Computed values

Ba4Ta2O9 [P63/m], at 4 GPa | GGA-PBEsol | electron effective mass 1.00 m₀
monoclinic benzene (C6H6) [P2_1/c], +3% biaxial strain in the (001) plane, other dimensions held | r²SCAN+D3(BJ)-ATM | electron effective mass 1.54 m₀
NiCs2Br5 [P4/mmm] | HISS (remark: doubtful) | electron effective mass 3.03 m₀
higher manganese silicide Mn4Si7 | AM05 (remark: doubtful) | electron effective mass 4.92 m₀